amorphous SiO2 with 4.1 OH per nm², etch step (*O)2SiF2 + H(g) → (*O)SiHF2 + *O• (H• breaking the Si-O back bond, from the Si side; once the site has reacted with 1 HF), at a site with one Si that starts bonded to F at 1.57, F at 1.58, O at 1.60 and O at 1.61 Å, whose 1.61 Å bond breaks, 1.45 nm² cell by HSE06-D3(BJ)//r²SCAN+rVV10 (remark: one patch of a glass that a learned potential made; one site of one small amorphous model; the surface is metastable, as it has a lower form) -> calculated gap of the thin slab with its surface states (before the step) 7.42 eV, highest occupied level of the slab (before the step, relative to vacuum) -8.96 eV, lowest unoccupied level of the slab (before the step, relative to vacuum) -1.54 eV
a-Si₃N₄ surface model with 4.3 NH₂ sites and 4.3 NH sites per nm², etch step (*N)SiF3 + HF(g) + HF(g) → *NH + HF(g) + SiF4(g) (HF breaking the last Si-N back bond, with a second HF as the proton's relay; once the site has reacted with 2 HF), Si center with bond distances of 1.57, 1.58 and 1.59 Å to F and 1.68 Å to N before reaction, 1.68 Å bond cleaved, 1.16 nm² simulation cell by HSE06-D3(BJ)//r²SCAN+rVV10 (remark: one patch of a glass that a learned potential made; one site of one small amorphous model; the reference surface relaxed to a lower form; the surface is metastable, as it has a lower form) -> calculated gap of the thin slab with its surface states (before the step) 4.88 eV, highest occupied level of the slab (before the step, relative to vacuum) -5.74 eV, lowest unoccupied level of the slab (before the step, relative to vacuum) -0.86 eV